orthorhombic La2Ni2Zn (space group No. 71)
functional: r²SCAN
% change in a per 1% change in cell volume: 0.26
per cent change in b-axis length for a unit-cell volume change of 1 per cent: 0.41
relative change in cell parameter c (%) for a relative volume change of 1%: 0.33

tetragonal LiMnVF6 (space group No. 102)
functional: r2SCAN+U
NN V–F separation: 1.93 Å
NN Li–F separation: 2.03 Å
NN Mn–F separation: 2.08 Å

monoclinic CsUO3Cl (space group No. 11), temperature: 300 K
functional: r²SCAN
size of cubic forces relative to harmonic forces in per cent for classical thermal motion: 16
percentage share of four-phonon interactions in the scattering of heat-conducting phonons: 21
percent of lattice heat conduction due to interband phonon tunneling: 14

K2NaCuF6 elpasolite
functional: r²SCAN
formation energy per atom: -2.60 eV/atom

tetragonal BaBiSe2F (space group No. 129)
functional: r2SCAN with spin–orbit coupling
remark: The undoped crystal's own electrons and holes change the coefficient by 10 μV/K or more up to 10¹⁹ per cm³ at 600 K and up to 10²⁰ at 900 K, and the second set's often at heavier doping and lower temperature too. Those values, of which some even have their sign reversed, hang on the gap, and on giving electrons and holes the same relaxation time. r2SCAN usually makes a gap too narrow. HSE06 gives these bands a gap of 0.54 eV
undoped conductivity σ along lattice vector a divided by scattering time τ at 300 K: 0.0058 ×10¹⁸ per Ω m s
undoped conductivity σ along lattice vector a divided by scattering time τ at 600 K: 0.67 ×10¹⁸ per Ω m s
undoped conductivity σ along lattice vector a divided by scattering time τ at 900 K: 4.0 ×10¹⁸ per Ω m s
conductivity-to-relaxation-time ratio (undoped, c direction, 300 K): 1.1e-05 ×10¹⁸ per Ω m s
conductivity-to-relaxation-time ratio (undoped, c direction, 600 K): 0.0016 ×10¹⁸ per Ω m s
conductivity-to-relaxation-time ratio (undoped, c direction, 900 K): 0.0093 ×10¹⁸ per Ω m s

monoclinic Sr2ScSbO6
functional: r²SCAN
remark: without LO-TO splitting
highest-frequency Γ mode without LO–TO splitting: 778 cm-1

TaRuAs (space group F-43m), at 300 K
functional: r²SCAN
frequency below which phonons contribute 50% of κL: 82 cm-1
frequency below which phonons contribute 90% of κL: 170 cm-1

monoclinic La(SeO3)F (space group No. 11), electrons as charge carriers
functional: r2SCAN with spin–orbit coupling
absolute Seebeck coefficient S(T = 900 K) at doping level N = 1e+18 cm⁻³: -792 μV/K
absolute Seebeck coefficient S(T = 900 K) at doping level N = 1e+19 cm⁻³: -594 μV/K
absolute Seebeck coefficient S(T = 900 K) at doping level N = 1e+20 cm⁻³: -395 μV/K
absolute Seebeck coefficient S(T = 900 K) at doping level N = 1e+21 cm⁻³: -198 μV/K

corkite (PbFe3(PO4)(SO4)(OH)6)
functional: r2SCAN+U
magnetization M: 0.00 μB per atom

orthorhombic Li2Si2O5 (space group No. 37)
functional: r²SCAN
mean phonon frequency ⟨ω⟩ for Li atoms: 426 cm-1
mean phonon frequency ⟨ω⟩ for Si atoms: 599 cm-1
mean phonon frequency ⟨ω⟩ for O atoms: 519 cm-1

rhombohedral CrMo2Se2S4 (space group No. 160), temperature: 600 K
functional: r2SCAN+rVV10
cutoff frequency for 50% of the phonon heat transport in 100 nm grains: 114 cm-1
cutoff frequency for 90% of the phonon heat transport in 100 nm grains: 172 cm-1

monoclinic AgSeO4 (space group No. 15)
functional: r²SCAN
mean phonon frequency ⟨ω⟩ for Ag atoms: 134 cm-1
mean phonon frequency ⟨ω⟩ for Se atoms: 318 cm-1
mean phonon frequency ⟨ω⟩ for O atoms: 436 cm-1

rhombohedral CdInPS (space group No. 160), electrons as charge carriers
functional: r2SCAN with spin–orbit coupling
absolute Seebeck coefficient S(T = 600 K) at doping level N = 1e+18 cm⁻³: -312 μV/K
absolute Seebeck coefficient S(T = 600 K) at doping level N = 1e+19 cm⁻³: -138 μV/K
absolute Seebeck coefficient S(T = 600 K) at doping level N = 1e+20 cm⁻³: -45 μV/K

hexagonal LuTa7O19 (space group No. 188)
functional: r²SCAN
remark: signs depend on the cell's orientation
electronic contribution to the Pockels coefficient r22: 0.13 pm/V

hexagonal Pt2Sn3 (space group No. 194)
functional: r²SCAN
formation energy per atom: -0.51 eV/atom

tetragonal RbLaSe4 (space group No. 125), temperature: 300 K
functional: r2SCAN+rVV10
median MFP of heat-carrying phonons: 15 nm
median group speed of heat-conducting phonon modes: 1.9 km/s
median relaxation time of heat-carrying phonons: 6.8 ps

La2MnZrS6 (space group P21/c), at 300 K
functional: r²SCAN
size of cubic forces relative to harmonic forces in per cent for classical thermal motion: 18
percentage share of four-phonon interactions in the scattering of heat-conducting phonons: 9
percent of lattice heat conduction due to interband phonon tunneling: 18

monoclinic Ca2BiF (space group No. 14)
functional: r2SCAN and r2SCAN+rVV10
highest LO frequency of the IR-active modes: 370 cm-1

orthorhombic Ca3BiAs (space group No. 59)
functional: r2SCAN+rVV10
atomic volume: 30.3 Å3/atom

rhombohedral Sr2LaSbO6 (space group No. 148)
functional: r²SCAN
remark: without LO-TO splitting
highest-frequency Γ mode without LO–TO splitting: 712 cm-1

tetragonal LaAg2BiO2Se2 (space group No. 99), electrons as charge carriers
functional: r2SCAN with spin–orbit coupling
remark: The undoped crystal's own electrons and holes change the coefficient by 10 μV/K or more up to 10¹⁸ per cm³ at 600 K and up to 10¹⁹ at 900 K, and the second set's often at heavier doping and lower temperature too. Those values hang on the gap, and on giving electrons and holes the same relaxation time. r2SCAN usually makes a gap too narrow. HSE06 gives these bands a gap of 0.92 eV
absolute Seebeck coefficient S(T = 900 K) at doping level N = 1e+18 cm⁻³: -231 μV/K
absolute Seebeck coefficient S(T = 900 K) at doping level N = 1e+19 cm⁻³: -245 μV/K
absolute Seebeck coefficient S(T = 900 K) at doping level N = 1e+20 cm⁻³: -109 μV/K

tetragonal Na4SnS4 (space group No. 114), holes in the valence band
functional: r2SCAN with spin–orbit coupling
absolute Seebeck coefficient S(T = 900 K) at doping level N = 1e+18 cm⁻³: 769 μV/K
absolute Seebeck coefficient S(T = 900 K) at doping level N = 1e+19 cm⁻³: 570 μV/K
absolute Seebeck coefficient S(T = 900 K) at doping level N = 1e+20 cm⁻³: 373 μV/K
absolute Seebeck coefficient S(T = 900 K) at doping level N = 1e+21 cm⁻³: 186 μV/K

Li16Ta2ON8 (space group R-3), electrons
functional: HSE06 with spin–orbit coupling
absolute Seebeck coefficient S(T = 300 K) at doping level N = 1e+18 cm⁻³: -552 μV/K
absolute Seebeck coefficient S(T = 300 K) at doping level N = 1e+19 cm⁻³: -354 μV/K
absolute Seebeck coefficient S(T = 300 K) at doping level N = 1e+20 cm⁻³: -169 μV/K
absolute Seebeck coefficient S(T = 300 K) at doping level N = 1e+21 cm⁻³: -46 μV/K

rhombohedral BiMg2InO6 (space group No. 146)
functional: r²SCAN
largest electro-optic tensor element rij: 3.49 pm/V
largest EO figure of merit n³r: 34.0 pm/V
maximum electro-optic figure of merit n³r/ε (ε along the field): 2.74 pm/V